Calculated properties

With r²SCAN, we obtain for Ca8Sb5Te (I-4) a D(E) averaged from about 0.4 eV below to about 0.4 eV above E_F of 0.464 states/eV per atom.
With optPBE-vdW, we obtain for 1T-HfSe2 (P-3m1) an atomic volume of 26 Å³ per atom.
With PBEsol, we obtain for a neutral Y-on-La antisite (site 3 of 5) in La12Y3Sc (P4/mmm) (32-atom cell, from the pure elements) an E_form of 0.0 eV.
With PBEsol, we obtain for the (010) surface of Mg2HfO4 (C2/m) (film 8.2 angstroms in thickness) an electron affinity (EA) of 2.7 eV.
With PBEsol, we obtain for a neutral O vacancy in ScNiNO (Pmmm) (supercell of 32 atoms) a D(E) averaged from about 0.4 eV below to about 0.4 eV above E_F of 0.413 states/eV per atom, a total magnetic moment per cell of 0.001 μ_B and a largest on-site spin moment of 1.096 μ_B.
Calculations on an In-on-Ge substitution in ThFe2Ge2 (I4/mmm) (1 in every 10 substituted) with PBEsol yield a substitution energy of 2.1 eV.
Calculations on a Bi-on-In substitution in Ba9In4N (P-1) (1 in every 8 substituted) with HISS yield a D(E) averaged from about 0.4 eV below to about 0.4 eV above E_F of 0.785 states/eV per atom.
Calculations on the (100) surface of Ge9C (Imm2) (film 3.8 angstroms in thickness) with WC yield an electron affinity (EA) of 4.2 eV.
With HSE06, we obtain for the (001) surface of CsTl2NbTe4 (I-42m) (film 13.5 angstroms in thickness) a γ_surf of 0.1 J/m2.
With r²SCAN, we obtain for SrRh2Zn (R-3m) a calculated bandgap energy of 0.0 eV.
Calculations on an ultrathin sheet of HfZr2S6 (R-3) (N = 2 layers) with vdW-DF3-opt2 yield a calculated minimum direct band gap of 1.537 eV.
With rVV10, we obtain for an ultrathin sheet of Hf2Zr2VSe10 (C2/m) (N = 2 layers) a D(E) averaged from about 0.2 eV below to about 0.2 eV above E_F of 0.351 states/eV per atom, a near-E_F spin polarization of 79.32 % and a largest on-site spin moment of 1.263 μ_B.